Q: What does AM05 give for MoNi$_{3}$Zn$_{2}$ in P4/mmm?
A: The electronic density of states near the Fermi level (within about 0.2 eV) is 0.550 states/eV per atom.

Q: What does mBEEF give for KLiPdCl$_{6}$ in P312 ((11$\bar{2}$0) biaxial strain, ε = -1.6%)?
A: The strain energy is 1.694 meV/atom and the average in-plane stress (σ$_{xx}$ + σ$_{yy}$)/2 (tensile > 0) is -0.486 GPa.